Calculated properties

Si3GeSn2 in P3m1 / PET-OMat-S (machine-learned potential) / arithmetic mean of the Voigt and Reuss shear moduli 37.79 GPa / VRH-averaged elastic modulus E 92.80 GPa / stiffness matrix element C11 111.7 GPa / stiffness matrix element C12 32.52 GPa / stiffness matrix element C13 25.13 GPa / stiffness matrix element C33 122.3 GPa
Ca₂MgS₃ in P3̄m1, No. 164 / PET-OMAD-S (machine-learned potential) / arithmetic mean of the Voigt and Reuss shear moduli 40.75 GPa / VRH-averaged elastic modulus E 100.8 GPa / stiffness matrix element C11 114.6 GPa / stiffness matrix element C12 36.82 GPa / stiffness matrix element C13 39.69 GPa / stiffness matrix element C33 113.8 GPa
In₂Al₂PBi₃ in P4̄m2, No. 115 / PET-OMAD-S (machine-learned potential) / arithmetic mean of the Voigt and Reuss shear moduli 20.54 GPa / VRH-averaged elastic modulus E 53.19 GPa / stiffness matrix element C11 73.85 GPa / stiffness matrix element C12 21.89 GPa / stiffness matrix element C13 33.96 GPa / stiffness matrix element C33 61.77 GPa
MgZr₃Pt₂CuAl₂ in Amm2, No. 38 / PET-OMat-S (machine-learned potential) / arithmetic mean of the Voigt and Reuss shear moduli 58.89 GPa / VRH-averaged elastic modulus E 152.6 GPa / ν_VRH 0.295 / longitudinal acoustic velocity (polycrystalline average) 4.948 km s⁻¹ / aggregate shear-wave velocity V_S 2.667 km s⁻¹ / Debye temperature from elastic constants 338.5 K
TaW₂Mo₂C₅ in P3m1, No. 156 / MACE-MPA-0 (machine-learned potential) / arithmetic mean of the Voigt and Reuss shear moduli 167.6 GPa / VRH-averaged elastic modulus E 441.8 GPa / stiffness matrix element C11 641.4 GPa / stiffness matrix element C12 263.0 GPa / stiffness matrix element C13 271.7 GPa / stiffness matrix element C33 765.6 GPa
Fr2KSbH2F4 in I4/mmm / PET-MAD-S 1.6 (machine-learned potential) / arithmetic mean of the Voigt and Reuss shear moduli 16.28 GPa / VRH-averaged elastic modulus E 40.66 GPa / stiffness matrix element C11 53.15 GPa / stiffness matrix element C12 30.42 GPa / stiffness matrix element C13 3.73 GPa / stiffness matrix element C33 62.52 GPa
HfZrAuZn in P4mm / PET-OMat-S (machine-learned potential) / arithmetic mean of the Voigt and Reuss shear moduli 27.45 GPa / VRH-averaged elastic modulus E 76.15 GPa / stiffness matrix element C11 123.7 GPa / stiffness matrix element C12 98.94 GPa / stiffness matrix element C13 112.0 GPa / stiffness matrix element C33 128.3 GPa
AuRhS₂ in R3̄m, No. 166 / SevenNet-l3i5 (machine-learned potential) / arithmetic mean of the Voigt and Reuss shear moduli 20.49 GPa / VRH-averaged elastic modulus E 57.73 GPa / stiffness matrix element C11 116.5 GPa / stiffness matrix element C12 74.27 GPa / stiffness matrix element C13 97.04 GPa / stiffness matrix element C33 271.0 GPa
Mg₂CdZn₃O₆ in P3m1, No. 156 / MACE-MPA-0 (machine-learned potential) / arithmetic mean of the Voigt and Reuss shear moduli 64.75 GPa / VRH-averaged elastic modulus E 170.8 GPa / stiffness matrix element C11 255.2 GPa / stiffness matrix element C12 111.9 GPa / stiffness matrix element C13 100.5 GPa / stiffness matrix element C33 280.5 GPa
Rb₂NaTcO₄ in I4̄, No. 82 / MACE-MPA-0 (machine-learned potential) / arithmetic mean of the Voigt and Reuss shear moduli 12.64 GPa / VRH-averaged elastic modulus E 33.58 GPa / stiffness matrix element C11 68.30 GPa / stiffness matrix element C12 20.49 GPa / stiffness matrix element C13 24.41 GPa / stiffness matrix element C33 34.16 GPa
AgRhS2 in R-3m / MACE-MPA-0 (machine-learned potential) / arithmetic mean of the Voigt and Reuss shear moduli 20.34 GPa / VRH-averaged elastic modulus E 55.21 GPa / stiffness matrix element C11 85.92 GPa / stiffness matrix element C12 31.95 GPa / stiffness matrix element C13 50.53 GPa / stiffness matrix element C33 194.1 GPa
KNaZnTe₂ in I4̄m2, No. 119 / PET-OMat-S (machine-learned potential) / arithmetic mean of the Voigt and Reuss shear moduli 5.24 GPa / VRH-averaged elastic modulus E 14.35 GPa / stiffness matrix element C11 37.09 GPa / stiffness matrix element C12 11.93 GPa / stiffness matrix element C13 8.70 GPa / stiffness matrix element C33 31.65 GPa
Ge4TeSe7 in P3m1 / MACE-MPA-0 (machine-learned potential) / arithmetic mean of the Voigt and Reuss shear moduli 8.47 GPa / VRH-averaged elastic modulus E 22.65 GPa / highest phonon frequency at q = 0 for the cell used in the calculation 215.4 1/cm / ν_VRH 0.337 / longitudinal acoustic velocity (polycrystalline average) 2.526 km s⁻¹ / aggregate shear-wave velocity V_S 1.252 km s⁻¹
Sc₃PtZn₃Si₂ in P6̄2m, No. 189 / PET-MAD-S 1.6 (machine-learned potential) / arithmetic mean of the Voigt and Reuss shear moduli 59.83 GPa / VRH-averaged elastic modulus E 150.0 GPa / stiffness matrix element C11 165.3 GPa / stiffness matrix element C12 45.60 GPa / stiffness matrix element C13 81.28 GPa / stiffness matrix element C33 173.3 GPa
ZrScFePd in I4/mmm, No. 139 / PET-OMat-S (machine-learned potential) / arithmetic mean of the Voigt and Reuss shear moduli 44.97 GPa / VRH-averaged elastic modulus E 120.1 GPa / highest phonon frequency at q = 0 for the cell used in the calculation 259.6 1/cm / ΔH_mix relative to Zr₂FePd (P4/mmm) and Sc₂FePd (P4/mmm) -21.14 meV atom⁻¹ / ν_VRH 0.335 / longitudinal acoustic velocity (polycrystalline average) 4.980 km s⁻¹
In₂Al₅As₅P₂ in R3m, No. 160 / PET-MAD-S 1.6 (machine-learned potential) / arithmetic mean of the Voigt and Reuss shear moduli 36.12 GPa / VRH-averaged elastic modulus E 91.87 GPa / stiffness matrix element C11 121.1 GPa / stiffness matrix element C12 43.16 GPa / stiffness matrix element C13 34.99 GPa / stiffness matrix element C33 135.0 GPa